Computed values

Within r2SCAN with HSE06 band edges, a Ti interstitial (Ti_{i}) in Ag2Ti4O9 (space group C2/m) (remark: further charges may be stable) is found to have an unpaired-spin count for q = +4 of 0.00, an unpaired-spin count for q = +3 of 1, an unpaired-spin count for q = +2 of 0.00 and an unpaired-spin count for q = +1 of 1.
F vacancy in YInF6 (space group Fm-3m) was studied in r2SCAN with HSE06 band edges, where its unpaired-spin count for q = +1 equals 0.00, its unpaired-spin count for q = 0 equals 1 and its unpaired-spin count for q = -1 equals 0.00.